DFT results

InLiP₂Rb₂ (Ibam) was studied in r²SCAN+rVV10, where its 4p orbital population per Rb atom (occupied states) equals 6.0, its occupied Rb 4p band center relative to the valence band maximum equals -11.93 eV, its 5s orbital population per In atom (occupied states) equals 1.0, its occupied In 5s band center relative to the valence band maximum equals -5.80 eV, its 5p orbital population per In atom (occupied states) equals 1.9 and its 3p orbital population per P atom (occupied states) equals 4.4. AlCr4S8 (F-43m) was studied in DFT (r2SCAN), where its 3p orbital population per Al atom (occupied states) equals 1.5, its 3d orbital population per Cr atom (occupied states) equals 4.7, its centroid of the occupied Cr 3d PDOS (E_F = 0) equals -2.25 eV, its 3p orbital population per S atom (occupied states) equals 4.6 and its centroid of the occupied S 3p PDOS (E_F = 0) equals -3.05 eV. Within DFT (r2SCAN), Mg2PdAu8 (C2/m) is found to have a mean Mg Bader volume of 5.5 Å³, a mean Pd Bader volume of 18.1 Å³ and a mean Au Bader volume of 19.9 Å³. Within DFT (r2SCAN), Ag₂GaPdSc₄ (R3̄m) is found to have a σ_abs/V for a small spherical nanoparticle in water at λ = 400–700 nm of 23 μm²/μm³ and a σ_abs/V for a small spherical nanoparticle in water at λ = 700–1350 nm of 10 μm²/μm³. Within DFT (r2SCAN), Ti3Ru2Pd (P4/mmm) is found to have a Pd quadrupolar coupling magnitude of 30.8 MHz and a max. NQR freq. (Pd) of 9.25 MHz. Mg₂Rh₃Ti₂ (R3̄m) was studied in DFT (r2SCAN), where its stiffness matrix element C11 equals 205 GPa, its stiffness matrix element C12 equals 89.5 GPa, its stiffness matrix element C13 equals 75.8 GPa, its stiffness matrix element C33 equals 150 GPa, its stiffness matrix element C44 equals 47.0 GPa and its stiffness matrix element C14 equals 16.2 GPa. Al₇Cu₂Mg₃ (R3̄m) was studied in DFT (r2SCAN), where its B_0 equals 79 GPa. Within DFT (r2SCAN), Ac₆NpO₁₂ (R3̄) is found to have a net magnetic moment μ of 0.05 Bohr magnetons per atom. Sc2PdGa2 (C2/m) was studied in DFT (r2SCAN), where its 3d orbital population per Sc atom (occupied states) equals 1.7, its centroid of the occupied Sc 3d PDOS (E_F = 0) equals -1.62 eV, its 4d orbital population per Pd atom (occupied states) equals 9.2, its centroid of the occupied Pd 4d PDOS (E_F = 0) equals -3.61 eV, its 4s orbital population per Ga atom (occupied states) equals 1.2 and its centroid of the occupied Ga 4s PDOS (E_F = 0) equals -6.50 eV. Al₅Cu₂Y (Immm) was studied in DFT (r2SCAN), where its wavelength of the dip in reflectivity equals 650 nm and its reflectivity at the dip equals 59 %. Within DFT (r2SCAN), Ru(Se2O5)(SeO4) (Cc) is found to have a shear modulus μ of 20.4 GPa, a modulus of elasticity of 51.6 GPa, a ν of 0.27, a calculated density of 4.07 g/cc, a bulk modulus −V(∂P/∂V) of 35.5 GPa and a universal anisotropy of 2.0. Within DFT (r2SCAN), BaCs₂F₁₂Zn₃ (R3̄m) is found to have a net magnetic moment μ of 0.11 Bohr magnetons per atom. Ge₂Mn₃V₂ (R3m) was studied in DFT (r2SCAN), where its mean V Bader volume equals 12.3 Å³, its mean Mn Bader volume equals 12.9 Å³ and its mean Ge Bader volume equals 20.2 Å³. Within DFT (r2SCAN), AuC₄Zr₆ (Cmcm) is found to have an interband contribution to ε_2 at 3 eV of 11 and an interband contribution to ε_2 at 5 eV of 9.3. Within DFT (r2SCAN), N₃PPu₃ (R3̄) is found to have a conduction-band effective mass parallel to the ab plane of 4.2 m_0 and a m_e*[001] of 2.3 m_0. In₃N₃Nb₂Sc₄ (C2/c) was studied in DFT (r2SCAN), where its Fermi-level density of states equals 0.24 per eV per atom. NbNi4Ag (F-43m) was studied in DFT (r2SCAN), where its CIE L* equals 80, its colour parameter a* equals 1, its color parameter b* equals 0.00 and its CIELAB chroma C* equals 1. Within DFT (r2SCAN), FeLaRu (Imma) is found to have a Fermi-level density of states of 0.64 per eV per atom. AuBaBiTe₃ (P2₁/m) was studied in r²SCAN+rVV10, where its calculated direct band gap equals 0.74 eV and its calculated energy gap including spin-orbit interaction equals 0.00 eV. Within r²SCAN+rVV10, C₃H₂K₂O₅ (P2₁/c) is found to have a stiffness matrix element C46 of 0.2 GPa. Within DFT (r2SCAN), AgF₆Fr₂Ga (Fm3̄m) is found to have an energy above hull (E_hull) of 0.0 meV atom⁻¹, a calculated density of 6.94 g/cc and a formation energy E_f calculated with spin–orbit coupling (SOC) of -2.650 eV/atom. Within r²SCAN+rVV10, C₁₆H₁₁NO₂ (P1̄) is found to have a 2p orbital population per N atom (occupied states) of 3.5 and an occupied N 2p band center relative to the valence band maximum of -6.21 eV. Mg2AuZn3 (Fmmm) was studied in DFT (r2SCAN), where its hyperbolic bandwidth equals 0.00 eV and its average interband contribution to Im(ε) in the 800–2500 nm range equals 44. Within DFT (r2SCAN), Ca₂Ga₄Pd₃Rh (P4̄m2) is found to have a bare plasma frequency ω_pl of 4.56 eV, a r.m.s. Fermi speed of 6.25 ×10⁵ m/s, a product of electrical resistivity ρ and carrier mean free path λ of 15.7 ×10⁻¹⁶ Ω m², a ħω_p,min of 4.20 eV, an ω_p,max of 4.74 eV and a product of resistivity and electron mean free path along the most favourable axis of 14.1 ×10⁻¹⁶ Ω m². Within r²SCAN+U shifted to the HSE06 gap, MnO₆Pt₃ (Cmmm) is found to have a refractive index n along [100] at λ = 589 nm of 3.23, a refractive index along the b axis at 589 nm of 3.36 and a refractive index n in the crystallographic c direction at λ = 589 nm of 2.67. La2Pt4InSn (P-3m1) was studied in DFT (r2SCAN), where its 5s orbital population per In atom (occupied states) equals 1.2, its centroid of the occupied In 5s PDOS (E_F = 0) equals -6.30 eV, its 5p orbital population per In atom (occupied states) equals 2.0, its centroid of the occupied In 5p PDOS (E_F = 0) equals -3.47 eV, its 5s orbital population per Sn atom (occupied states) equals 1.4 and its centroid of the occupied Sn 5s PDOS (E_F = 0) equals -8.14 eV. Al₁₂Au₇Y₂ (P3̄) was studied in DFT (r2SCAN), where its CIE L* equals 81, its colour parameter a* equals 0.00, its color parameter b* equals 1 and its CIELAB chroma C* equals 1. Within DFT (r2SCAN), Ga₈MgPd₂ (C2/m) is found to have a real part of the dielectric function at 633 nm of -14 and a dielectric loss factor ε″ at 633 nm wavelength of 30. FePd2Au (R3m) was studied in DFT (r2SCAN), where its Fe local moment equals 3.33 μ_B. Within r²SCAN+rVV10, CrTe₆V₂ (C2/m) is found to have a logarithmic volume derivative of the magnetic moment of 0.36 and a bulk modulus −V(∂P/∂V) of 33.7 GPa. Within DFT (r2SCAN), AsNiZr₂ (P2₁/m) is found to have a bare plasma frequency ω_pl of 2.93 eV, a r.m.s. Fermi speed of 3.09 ×10⁵ m/s, a product of electrical resistivity ρ and carrier mean free path λ of 19.6 ×10⁻¹⁶ Ω m², a ħω_p,min of 1.83 eV, an ω_p,max of 3.98 eV and a product of resistivity and electron mean free path along the most favourable axis of 11.6 ×10⁻¹⁶ Ω m². NpO₆S (P2₁/c) was studied in DFT (r2SCAN), where its ΔE_f equals -2.23 eV/atom.